monoclinic Ga4ScYN6 [Cm, No. 8] by PW91 (remark: doubtful: it includes the strain energy of another functional's geometry) → formation energy per atom -0.79 eV per atom